DFT results

titanium trialuminide (space group I4/mmm), V_Ti–He complex, He at a site neighboring 12 Al | r²SCAN | energy quantum of the softest of the three localised helium vibrations with the host held fixed 52 meV | energy quantum of the second-highest of the three localised helium vibrations with the host held fixed 55 meV | energy of the highest of the three local vibrational modes of He in a frozen host lattice 55 meV
nickel monoaluminide (space group Pm-3m), He_i center, lowest-energy site, He coordinated by 1 Ni and 1 Al | r²SCAN | energy quantum of the softest of the three localised helium vibrations with the host held fixed 55 meV | energy quantum of the second-highest of the three localised helium vibrations with the host held fixed 55 meV | energy of the highest of the three local vibrational modes of He in a frozen host lattice 80 meV